First-principles data

Compound & Space group & Case & Functional & Result \\
\hline
LuMo$_{6}$S$_{8}$ & No. 148 & - & linear response in PBEsol & EPC constant λ 0.90 \\
LaAlSi2 & P-3m1 & - & derived from the RPA on the volume (on r2SCAN's orbitals) & density (RPA) 4.28 g/cm³ \\
Sr3Pd3Ga2 & Pnma & - & r2SCAN & average volume per atom 24.5 A^3/atom \\
(100)-oriented NiScSn surface & No. 62 & NM calculation & r2SCAN & vacuum work function 2.93 eV \\
AsP$_{2}$Sr$_{3}$ & No. 189 & - & HSE06 & theoretical minimum direct energy gap 1.79 eV \\
BaMnPbS$_{4}$ & No. 43 & - & HSE06 & theoretical band gap E$_{g}$ 1.97 eV \\
Mg$_{2}$P$_{2}$Sr & No. 164 & - & r2SCAN & average volume per atom 23.1 A^3/atom \\
Be$_{2}$Ru & No. 227 & - & r2SCAN & bulk modulus B 215 GPa \\
Br$_{4}$K$_{2}$Mg & No. 65 & - & HSE06 & theoretical minimum direct energy gap 5.15 eV \\
As$_{2}$Cu$_{5}$O$_{10}$ & No. 2 & - & HSEsol & magnetization M 0.00 μB per atom \\
Cu$_{4}$P$_{3}$Se$_{4}$ & No. 2 & - & HSE06 & theoretical minimum direct energy gap 1.91 eV \\
As$_{16}$S$_{17}$ & No. 1 & - & HSE06 & theoretical minimum direct energy gap 2.71 eV \\